* Mg10N [P-3m1]: DFT-r2SCAN computed E_gap 0.0 eV